Computed values

monoclinic Mg2Ag8Ga [C2/m, no. 12] was studied in r2SCAN meta-GGA, where its real part of the dielectric function at 633 nm equals -17 and its absorptive part ε2 of the complex permittivity for 633 nm light equals 6.9.
monoclinic Y2Ir2Sn [C2/c, no. 15] was studied in r2SCAN meta-GGA, where its real part of the dielectric function at 633 nm equals 3.4 and its absorptive part ε2 of the complex permittivity for 633 nm light equals 17.
Within r2SCAN+rVV10, monoclinic Co3PtTe8 [C2/m, no. 12] is found to have a real part of the dielectric function at 633 nm of 1.8 and an absorptive part ε2 of the complex permittivity for 633 nm light of 21.
CaHgSi [Cmcm] was studied in r2SCAN meta-GGA, where its real part of the dielectric function at 633 nm equals 4.8 and its absorptive part ε2 of the complex permittivity for 633 nm light equals 16.
monoclinic Sr3Ge2N2 [P2_1/m, no. 11] was studied in r2SCAN meta-GGA, where its real part of the dielectric function at 633 nm equals 9.1 and its absorptive part ε2 of the complex permittivity for 633 nm light equals 2.5.
rhombohedral ScInO [R-3m, no. 166] was studied in r2SCAN meta-GGA, where its real part of the dielectric function at 633 nm equals -2.1 and its absorptive part ε2 of the complex permittivity for 633 nm light equals 15.
Within r2SCAN meta-GGA, orthorhombic Y5IrAu2 [Pbam, no. 55] is found to have a real part of the dielectric function at 633 nm of -2.5 and an absorptive part ε2 of the complex permittivity for 633 nm light of 15.
monoclinic Ba3Mg7Zn4 [C2/m, no. 12] was studied in r2SCAN meta-GGA, where its real part of the dielectric function at 633 nm equals -12 and its absorptive part ε2 of the complex permittivity for 633 nm light equals 14.
Within r2SCAN meta-GGA, tetragonal Ni2PtSb [P4/mmm, no. 123] is found to have a real part of the dielectric function at 633 nm of -7.5 and an absorptive part ε2 of the complex permittivity for 633 nm light of 27.
orthorhombic V3W2Mo3 [Immm, no. 71] was studied in r2SCAN meta-GGA, where its real part of the dielectric function at 633 nm equals -0.99 and its absorptive part ε2 of the complex permittivity for 633 nm light equals 28.
Ba3Ir2Ga4 [C2/m] was studied in r2SCAN meta-GGA, where its real part of the dielectric function at 633 nm equals 0.64 and its absorptive part ε2 of the complex permittivity for 633 nm light equals 14.
Within r2SCAN meta-GGA, monoclinic La2Ni2InAl [Cm, no. 8] is found to have a real part of the dielectric function at 633 nm of 1.3 and an absorptive part ε2 of the complex permittivity for 633 nm light of 19.
Within r2SCAN+rVV10, InGe2SbTe5 [P3m1] is found to have a real part of the dielectric function at 633 nm of 15 and an absorptive part ε2 of the complex permittivity for 633 nm light of 32.
tetragonal SrPt2Cd4 [P4_2/mnm, no. 136] was studied in r2SCAN meta-GGA, where its real part of the dielectric function at 633 nm equals -9.6 and its absorptive part ε2 of the complex permittivity for 633 nm light equals 15.
Ca2RhCuGa [Imm2] was studied in r2SCAN meta-GGA, where its real part of the dielectric function at 633 nm equals -1.2 and its absorptive part ε2 of the complex permittivity for 633 nm light equals 11.
Within r2SCAN meta-GGA, tetragonal NdMn2Si2 [I4/mmm, no. 139] is found to have a real part of the dielectric function at 633 nm of 13 and an absorptive part ε2 of the complex permittivity for 633 nm light of 16.
Within r2SCAN meta-GGA, cubic Ti2CrNi [Fm-3m, no. 225] is found to have a real part of the dielectric function at 633 nm of -1.5 and an absorptive part ε2 of the complex permittivity for 633 nm light of 22.
ErFe2Ge2 [I4/mmm] was studied in r2SCAN meta-GGA, where its real part of the dielectric function at 633 nm equals -0.85 and its absorptive part ε2 of the complex permittivity for 633 nm light equals 16.
tetragonal BaNdCo2O5 [P4/mmm, no. 123] was studied in r2SCAN+U, where its real part of the dielectric function at 633 nm equals 3.9 and its absorptive part ε2 of the complex permittivity for 633 nm light equals 0.81.
Within r2SCAN meta-GGA, tetragonal SrGa5 [I4/mmm, no. 139] is found to have a real part of the dielectric function at 633 nm of -1.5 and an absorptive part ε2 of the complex permittivity for 633 nm light of 26.
orthorhombic LaMg5Ni2 [Immm, no. 71] was studied in r2SCAN meta-GGA, where its real part of the dielectric function at 633 nm equals -8.3 and its absorptive part ε2 of the complex permittivity for 633 nm light equals 17.
Within r2SCAN+rVV10, Sr2Sn3Bi3 [P-62m] is found to have a real part of the dielectric function at 633 nm of 16 and an absorptive part ε2 of the complex permittivity for 633 nm light of 26.
orthorhombic Ca6Pd5Pt [Cmmm, no. 65] was studied in r2SCAN meta-GGA, where its real part of the dielectric function at 633 nm equals -12 and its absorptive part ε2 of the complex permittivity for 633 nm light equals 8.8.
Within r2SCAN meta-GGA, tetragonal La2ZrPd9 [P4/mmm, no. 123] is found to have a real part of the dielectric function at 633 nm of 25 and an absorptive part ε2 of the complex permittivity for 633 nm light of 26.
monoclinic Ba3Zn2Bi4 [C2/m, no. 12] was studied in r2SCAN+rVV10, where its real part of the dielectric function at 633 nm equals 11 and its absorptive part ε2 of the complex permittivity for 633 nm light equals 13.
Y2PdAl3 [P63/mmc] was studied in r2SCAN meta-GGA, where its real part of the dielectric function at 633 nm equals -1.3 and its absorptive part ε2 of the complex permittivity for 633 nm light equals 19.
HfPd2Al5 [I4/mmm] was studied in r2SCAN meta-GGA, where its real part of the dielectric function at 633 nm equals 5.1 and its absorptive part ε2 of the complex permittivity for 633 nm light equals 28.
Within r2SCAN meta-GGA, tetragonal ZrPd4Zn2Ga [P4/mmm, no. 123] is found to have a real part of the dielectric function at 633 nm of 2.8 and an absorptive part ε2 of the complex permittivity for 633 nm light of 12.
tetragonal Mg2Pt6B [P4/mmm, no. 123] was studied in r2SCAN meta-GGA, where its real part of the dielectric function at 633 nm equals -16 and its absorptive part ε2 of the complex permittivity for 633 nm light equals 36.
orthorhombic Ca7Tl2PbN2 [Cmmm, no. 65] was studied in r2SCAN meta-GGA, where its real part of the dielectric function at 633 nm equals 5.6 and its absorptive part ε2 of the complex permittivity for 633 nm light equals 16.
orthorhombic Y4Pd3Cu [Pmm2, no. 25] was studied in r2SCAN meta-GGA, where its real part of the dielectric function at 633 nm equals -3.2 and its absorptive part ε2 of the complex permittivity for 633 nm light equals 14.
Within r2SCAN meta-GGA, tetragonal Mn2Sb is found to have a real part of the dielectric function at 633 nm of 6.6 and an absorptive part ε2 of the complex permittivity for 633 nm light of 17.